Simulation summary

Cu2S4SiZn (space group Pmn21, orthorhombic) | r²SCAN | dω/dP of the highest-frequency phonon: 6.4 cm-1/GPa | mode Grüneisen parameter of the highest-frequency phonon: 1.08 | lowest Grüneisen parameter among modes from 50 cm-1 upward: -0.8 | B: 87 GPa
MgN2Zr (space group R-3m, rhombohedral) | r²SCAN | dω/dP of the highest-frequency phonon: 3.4 cm-1/GPa | mode Grüneisen parameter of the highest-frequency phonon: 1.00 | lowest Grüneisen parameter among modes from 50 cm-1 upward: 0.77 | B: 188 GPa